Simulation summary

Formula  Symmetry  Theory  Result
Pd$_5$Cu$_6$Au  Cmmm, #65  r2SCAN meta-GGA  elastic constant C$_{44}$ 104 GPa; elastic constant C$_{55}$ 104 GPa; elastic constant C$_{66}$ 17.5 GPa
Mg3AuN  Pm-3m  r2SCAN meta-GGA  nearest-neighbour Mg–N distance 2.12 Å; nearest-neighbour Mg–Au distance 2.99 Å